Simulation summary

When one Kr atom in a-SiO$_2$ is calculated with r2SCAN on r2SCAN+rVV10 geometries (remark: not checked against measurements; a learned potential made the glass), the solution energy at the lowest site (from the free gas, negative if bound, median over 5 cells) is -0.07 eV.